Computed values

Formula	Symmetry	Method	Energy of formation [eV/atom]
monoclinic KLiZn<sub>3</sub>O<sub>4</sub>	No. 8	RPA@r2SCAN	-1.77